DFT results

harmonic transition-state theory on r²SCAN+rVV10//rev-vdW-DF2 run on elementary step *SiO → *O + *Si on Ru(10-11) (remark: the same calculation in rev-vdW-DF2 missed its lab check on barriers) finished: log10 kf(200 °C) in s⁻¹ = 7.7, log10 kf(300 °C) in s⁻¹ = 8.7, log10 kf(400 °C) in s⁻¹ = 9.3, 300 °C reverse rate constant per site at unit coverages, log10(k/s⁻¹) = 2.9, log₁₀ of the surface reaction probability per collision from the gas phase at 300 °C = 0.0